Formula & Symmetry & Case & Theory & Result \\
\hline
indium oxide bromide & Pmmn & [010] axis strained uniaxially by +3% & GW (G₀W₀@PBE) & calculated bandgap 3.4 eV \\
Tl2InCl3 & Cmmm & - & HSE06@PBE & calculated bandgap 2.0 eV \\
BaK2S2 & P-3m1 & - & DFT-PBEsol & electron effective mass 0.32 mₑ \\
ZrNb2CN2 & P3m1 & - & DFT (r2SCAN) & formation energy per atom -1.2 eV/atom \\